CsIr$_{2}$Si$_{2}$(110) surface (Fddd)
functional: r2SCAN
workfunction: 3.12 eV